{"compound": "amorphous InGaZnO4 of low density (4.75 g/cm³)", "system": "Ga atom (neighbours O at 1.81, 1.87 and 1.87 Å; H at 1.61 Å; nearest metal Zn at 3.03 Å; 1.61 Å from the defect) at an O vacancy holding one H (charge -1; as H on metal; the missing O was bonded to 2 Ga and 1 Zn; nearest metals Zn at 1.7 Å, Ga at 1.7 Å, Ga at 2.9 Å, Ga at 3.5 Å and In at 3.8 Å)", "method": "LAK ΔSCF on r²SCAN geometries", "remark": "not checked against measurements; a learned potential made the glass; metals trap two of the electrons, and in HSE06 such forms are almost never as stable as charge +1; without the cell's charged background, about 0.2 eV higher per unit of positive charge", "core-level Ga 2p binding-energy shift (relative to its element's mean in the defect-free film) [eV]": -0.24}